formula; space group; system; method; remark; result
Sn2Ge5Te7; R-3m; +2% uniaxial strain along [0001], other dimensions held; GGA-PBEsol; -; "energy relative to the unstrained cell 2.710 meV/atom; uniaxial stress, positive in tension 1.636 GPa"
BiTlF6; Fm-3m; -1.2% uniaxial strain along [001]; GGA-PBEsol; -; "energy relative to the unstrained cell 2.055 meV/atom; uniaxial stress, positive in tension -2.288 GPa"
tetragonal ordered LuSe0.8S0.2; I4/mmm; -3% biaxial (001) strain at constant perpendicular cell length; PET-MAD-S 1.6 (machine-learned potential); -; "energy relative to the unstrained cell 32.35 meV/atom; mean in-plane stress, positive in tension -8.654 GPa"
hexagonal Co-Pd compound Co7Pd; P-6m2; biaxially strained by -0.5% in the (10-10) plane; MACE-MPA-0 (machine-learned potential); -; "energy relative to the unstrained cell 0.649 meV/atom; mean in-plane stress, positive in tension -1.814 GPa"
trigonal CaPdPO6; P312; -3.6% biaxial (0001) strain at constant perpendicular cell length; PET-OMat-S (machine-learned potential); -; "energy relative to the unstrained cell 39.12 meV/atom; mean in-plane stress, positive in tension -16.11 GPa"
monoclinic Mo-Ag-Au compound Mo16AgAu; C2/m; uniaxially strained by -1.6% along [100]; PET-MAD-S 1.6 (machine-learned potential); -; "energy relative to the unstrained cell 2.722 meV/atom; uniaxial stress, positive in tension -3.340 GPa"
orthorhombic magnesium vanadium oxide (MgV2O5); Cmcm; strained +1.12% in shear between [001] and [100]; PET-OMat-S (machine-learned potential); -; "energy relative to the unstrained cell 0.450 meV/atom; shear stress 0.932 GPa"
Sn2Ge2Si3; R3m; -0.8% biaxial strain in the (0001) plane; SevenNet-l3i5 (machine-learned potential); -; "energy relative to the unstrained cell 1.195 meV/atom; mean in-plane stress, positive in tension -0.951 GPa"
ordered SnSe0.75Te0.25; -; 2D slab, strained +1.5% along both in-plane axes; MACE-MPA-0 (machine-learned potential); -; "energy relative to the unstrained cell 3.152 meV/atom; mean in-plane stress, positive in tension 0.665 N/m"
B19 VPt; Pmma; +3.6% uniaxial strain along [100]; MEAM (force field); -; "energy relative to the unstrained cell 20.01 meV/atom; uniaxial stress, positive in tension 11.39 GPa"
tetragonal ordered CsSrP0.5As0.5; P4mm; biaxially strained by -1.5% in the (001) plane; rMS-RPBEl; -; "energy relative to the unstrained cell 2.008 meV/atom; mean in-plane stress, positive in tension -0.486 GPa"
V3Mn4Si; R-3m; +1% uniaxial strain along [1-100]; PET-OMat-S (machine-learned potential); -; "energy relative to the unstrained cell 1.014 meV/atom; uniaxial stress, positive in tension 2.810 GPa"
cubic magnesium ruthenium hydride (Mg2RuH6); Fm-3m; uniaxially strained by +1% along [111]; MACE-MPA-0 (machine-learned potential); -; "energy relative to the unstrained cell 0.364 meV/atom; uniaxial stress, positive in tension 1.419 GPa"
chalcopyrite AgAlS2; -; biaxially strained by -2% in the (100) plane; GGA-PBEsol; -; "energy relative to the unstrained cell 3.636 meV/atom; mean in-plane stress, positive in tension -1.341 GPa"
rhombohedral copper gold sulfide (Cu3AuS2); R32; uniaxially strained by +1.5% along [0001]; SevenNet-l3i5 (machine-learned potential); -; "energy relative to the unstrained cell 0.456 meV/atom; uniaxial stress, positive in tension 0.480 GPa"
PtNi3Si4; Cmc21; +0.75% shear strain between [100] and [010]; PET-OMAD-S (machine-learned potential); -; "energy relative to the unstrained cell 0.216 meV/atom; shear stress 0.750 GPa"
chloranil (C6Cl4O2); -; biaxially strained by +3% in the (001) plane; r2SCAN+D3(BJ); -; "energy relative to the unstrained cell 1.146 meV/atom; mean in-plane stress, positive in tension 0.335 GPa"
AlB2-type CrB2; -; biaxially strained by -1.5% in the (0001) plane; r²SCAN; doubtful; "energy relative to the unstrained cell 8.140 meV/atom; mean in-plane stress, positive in tension -10.92 GPa"
CdZn2STe2; C222; -1% biaxial strain in the (001) plane; MACE-MPA-0 (machine-learned potential); -; "energy relative to the unstrained cell 0.964 meV/atom; mean in-plane stress, positive in tension -0.617 GPa"
rhombohedral calcium tin oxide (CaSnO3); R-3; biaxially strained by -3% in the (0001) plane; GGA-PBEsol; -; "energy relative to the unstrained cell 23.24 meV/atom; mean in-plane stress, positive in tension -9.197 GPa"
hexagonal titanium zinc nitride (Ti2ZnN); P6_3/mmc; +2% biaxial (0001) strain at constant perpendicular cell length; CHGNet 0.3.0 (machine-learned potential); -; "energy relative to the unstrained cell 8.721 meV/atom; mean in-plane stress, positive in tension 5.202 GPa"
tetragonal La-Pd-Al compound LaPd2Al2; P4/nmm; +1.5% biaxial (001) strain at constant perpendicular cell length; PET-OMAD-S (machine-learned potential); -; "energy relative to the unstrained cell 5.176 meV/atom; mean in-plane stress, positive in tension 2.768 GPa"
ordered PbS0.5Se0.5; -; 2D slab, strained +0.8% along both in-plane axes; GGA-PBEsol; -; "energy relative to the unstrained cell 1.122 meV/atom; mean in-plane stress, positive in tension 0.529 N/m"
monoclinic In3AlN3As; Pm; biaxially strained by +1.2% in the (100) plane; PET-OMat-S+D3(BJ) (machine-learned potential); -; "energy relative to the unstrained cell 2.915 meV/atom; mean in-plane stress, positive in tension 2.359 GPa"
rhombohedral cobalt chromium gallium oxide (Co2CrGaO6); R3; +1.6% biaxial (0001) strain at constant perpendicular cell length; MACE-MPA-0 (machine-learned potential); -; "energy relative to the unstrained cell 2.409 meV/atom; mean in-plane stress, positive in tension 3.663 GPa"
rhombohedral yttrium scandium aluminum nitride (YSc2Al2N5); R3m; -3% biaxial (0001) strain at constant perpendicular cell length; r²SCAN; -; "energy relative to the unstrained cell 35.86 meV/atom; mean in-plane stress, positive in tension -18.50 GPa"
triclinic CuAgCdGeSe2Te2; P1; uniaxially strained by +2% along [010]; GGA-PBEsol; -; "energy relative to the unstrained cell 0.988 meV/atom; uniaxial stress, positive in tension 0.634 GPa"
trigonal TiMoS2Se2; P3m1; uniaxially strained by +1.5% along [11-20]; GFN1-xTB (tight binding); doubtful: it relaxed to a cell whose proportions differ from the given one's by over 8%; "energy relative to the unstrained cell 1.437 meV/atom; uniaxial stress, positive in tension 1.550 GPa"
monoclinic sodium manganese bismuth oxide (Na3Mn2BiO6); C2; biaxially strained by +1.5% in the (001) plane; MACE-MPA-0 (machine-learned potential); -; "energy relative to the unstrained cell 4.108 meV/atom; mean in-plane stress, positive in tension 3.296 GPa"
AgCuAu3Sn3; P3m1; +3% biaxial strain in the (10-10) plane; GGA-PBEsol; doubtful; energy relative to the unstrained cell 6.691 meV/atom
Ni3In2Se2; R-3m; -1% biaxial strain in the (0001) plane; MACE-MPA-0 (machine-learned potential); -; "energy relative to the unstrained cell 1.269 meV/atom; mean in-plane stress, positive in tension -1.169 GPa"
rhombohedral lithium uranium oxide (Li6UO6); R-3m; uniaxially strained by +3% along [1-100]; r²SCAN; -; "energy relative to the unstrained cell 3.422 meV/atom; uniaxial stress, positive in tension 3.310 GPa"